DFT results

## 1T-NiTe2 in P-3m1
DFT (LDA) results
remark: doubtful: it includes the strain energy of another functional's geometry
total energy with respect to the Pa-3 structure: -47.02 meV/atom